Simulation summary

Task: estimate the r²SCAN+rVV10 result for Ca3Mg2Cu2Sb4 [No. 164] (at 300 K).
Answer: median free path (heat carriers) 23 nm, median speed (heat carriers) 2.3 km/s and median lifetime (heat carriers) 11 ps

Task: estimate the r²SCAN and r²SCAN+rVV10 result for antimony(III) selenide [No. 14].
Answer: static dielectric constant 19.5
When Sb2Se3 (Pnma) is measured, the static permittivity is 110 (at 10 GHz, approximate).

Q: What does DFT (r2SCAN) give for strontium pyrovanadate [No. 2]?
A: The electron Frohlich coupling is 18.0, the hole Frohlich coupling is 7.74 and the mean longitudinal polar phonon is 51 meV.

Task: estimate the r²SCAN+U and HSE06 result for Cu2CoO3 [Pmmn].
Answer: static dielectric constant 10.7

Q: What does HSE06+SOC give for CB electrons in Bi2ZnPdO6 [No. 146]?
A: The Seebeck coefficient at 900 K (doping 1e+18 per cm³) is -666 μV/K, the Seebeck coefficient at 900 K (doping 1e+19 per cm³) is -468 μV/K, the Seebeck coefficient at 900 K (doping 1e+20 per cm³) is -273 μV/K and the Seebeck coefficient at 900 K (doping 1e+21 per cm³) is -105 μV/K.

Q: What does DFT (r2SCAN) give for CuMg2GaSe4 [No. 121] (at 300 K)?
A: The lattice thermal conductivity is 5.8 W/(m K), the isotopically pure lattice thermal conductivity is 5.9 W/(m K), the lattice thermal conductivity in 100 nm grains is 3.0 W/(m K), the lattice thermal diffusivity is 3.6 mm²/s, the isochoric heat capacity is 1.61 MJ/(m³ K) and the heat capacity weighted anharmonic linewidth percent of frequency is 1.6.

Task: estimate the DFT (r2SCAN) result for Sc4Ti3O12 [No. 1] (remark: signs depend on the cell's orientation).
Answer: ions' part of the Pockels coefficient (r11) -6.60 pm/V, ions' part of the Pockels coefficient (r31) -3.49 pm/V, ions' part of the Pockels coefficient (r21) -3.06 pm/V, ions' part of the Pockels coefficient (r62) -2.66 pm/V, ions' part of the Pockels coefficient (r12) 2.44 pm/V and ions' part of the Pockels coefficient (r33) 2.20 pm/V

Q: What does r²SCAN+U and HSE06 give for Mg3Fe3(PO4)4 [No. 1]?
A: The strongest infrared line is 1052 cm-1, the strongest infrared line's intensity is 2380 km/mol, the total infrared intensity is 16371 km/mol and the highest polar longitudinal frequency is 1172 cm-1.

Task: estimate the PBEsol+SOC result for MoPd2Au [No. 123].
Answer: highest phonon energy 29 meV

Task: estimate the DFT (r2SCAN) result for TmPS [No. 62].
Answer: rms displacement along one axis at 298 K (Tm) 0.072 Å, rms displacement along one axis at 298 K (P) 0.082 Å and rms displacement along one axis at 298 K (S) 0.072 Å

Task: estimate the DFT (r2SCAN) result for Ba2HfTiO6 [No. 99].
Answer: rms displacement at 298 K (Ba, c) 0.077 Å, rms displacement at 298 K (Ba, perpendicular to c) 0.074 Å, rms displacement at 298 K (Hf, c) 0.051 Å, rms displacement at 298 K (Hf, perpendicular to c) 0.054 Å, rms displacement at 298 K (Ti, c) 0.067 Å and rms displacement at 298 K (Ti, perpendicular to c) 0.059 Å

Q: What does r²SCAN+U give for Mg14NiVO16 [No. 123] (at 600 K)?
A: The frequency below which heat is carried (50%) is 100 cm-1 and the frequency below which heat is carried (90%) is 329 cm-1.

Task: estimate the r²SCAN+rVV10 result for W3Se4S2 [P-6m2].
Answer: energy above hull 21 meV/atom, cohesive energy 5.38 eV/atom, density 8.44 g/cm³ and formation energy with spin-orbit coupling -0.670 eV/atom

Task: estimate the DFT (r2SCAN) result for Y6RuO12 [R-3] (at 300 K).
Answer: cubic forces at classical thermal displacements percent of harmonic 16, four phonon percent of heat carrying phonons scattering 8 and tunnelling percent of conductivity 15

Q: What does DFT (r2SCAN) give for CrP2O8 [C2/c] (at 600 K)?
A: The median speed (heat carriers along the best direction) is 3.0 km/s and the median lifetime (heat carriers along the best direction) is 2.1 ps.

Q: What does DFT (r2SCAN) give for ZnRuO4 [No. 13] (at 600 K)?
A: The lattice thermal conductivity (a) is 2.3 W/(m K), the lattice thermal conductivity (b) is 1.9 W/(m K) and the lattice thermal conductivity (c) is 3.9 W/(m K).

Q: What does HSE06+SOC give for electrons in Mo2Sb2O11 [R-3m]?
A: The highest power factor over relaxation time (300 K) is 6.2 ×10¹⁰ W/(m K² s), the highest power factor over relaxation time (600 K) is 12 ×10¹⁰ W/(m K² s) and the highest power factor over relaxation time (900 K) is 18 ×10¹⁰ W/(m K² s).

Q: What does r²SCAN+U give for VB4O7 [Cmcm]?
A: The rms displacement along one axis at 298 K (V) is 0.060 Å, the rms displacement along one axis at 298 K (B) is 0.058 Å and the rms displacement along one axis at 298 K (O) is 0.060 Å.

Q: What does DFT (r2SCAN) give for YWN3 [No. 161] (at 300 K)?
A: The frequency below which heat is carried (50%) is 68 cm-1 and the frequency below which heat is carried (90%) is 198 cm-1.

Q: What does r²SCAN+rVV10 give for Ca3TeS2 [No. 164]?
A: The rms displacement at 298 K (Ca, c) is 0.094 Å, the rms displacement at 298 K (Ca, perpendicular to c) is 0.095 Å, the rms displacement at 298 K (Te, c) is 0.088 Å, the rms displacement at 298 K (Te, perpendicular to c) is 0.090 Å, the rms displacement at 298 K (S, c) is 0.091 Å and the rms displacement at 298 K (S, perpendicular to c) is 0.090 Å.

Q: What does r²SCAN+SOC give for Cu2CdO4 [No. 88] (remark: The undoped crystal's own electrons and holes change the coefficient by 10 μV/K or more up to 10¹⁹ per cm³ at 600 K and up to 10²⁰ at 900 K, and the second set's often at heavier doping and lower temperature too. Those values, of which some even have their sign reversed, hang on the gap, and on giving electrons and holes the same relaxation time. r2SCAN usually makes a gap too narrow. HSE06 gives these bands a gap of 1.76 eV)?
A: The undoped conductivity over relaxation time (a, 300 K) is 3.6e-05 ×10¹⁸ per Ω m s, the undoped conductivity over relaxation time (a, 600 K) is 0.032 ×10¹⁸ per Ω m s, the undoped conductivity over relaxation time (a, 900 K) is 0.38 ×10¹⁸ per Ω m s, the undoped conductivity over relaxation time (c, 300 K) is 2.6e-05 ×10¹⁸ per Ω m s, the undoped conductivity over relaxation time (c, 600 K) is 0.022 ×10¹⁸ per Ω m s and the undoped conductivity over relaxation time (c, 900 K) is 0.26 ×10¹⁸ per Ω m s.

Task: estimate the DFT (r2SCAN) result for LaBiCu2O2S2 [P4mm].
Answer: formation energy -1.51 eV per atom

Q: What does r²SCAN+SOC give for positive charge carriers (holes) in InRhO3 [No. 62] (remark: The undoped crystal's own electrons and holes change the coefficient by 10 μV/K or more up to 10¹⁹ per cm³ at 900 K, and the second set's often at heavier doping and lower temperature too. Those values, of which some even have their sign reversed, hang on the gap, and on giving electrons and holes the same relaxation time. r2SCAN usually makes a gap too narrow. HSE06 gives these bands a gap of 2.17 eV)?
A: The Seebeck coefficient at 900 K (doping 1e+18 per cm³) is -83 μV/K, the Seebeck coefficient at 900 K (doping 1e+19 per cm³) is 529 μV/K, the Seebeck coefficient at 900 K (doping 1e+20 per cm³) is 430 μV/K and the Seebeck coefficient at 900 K (doping 1e+21 per cm³) is 235 μV/K.

Task: estimate the PBEsol+U result for BaV8O16 [No. 2].
Answer: static dielectric constant 50.6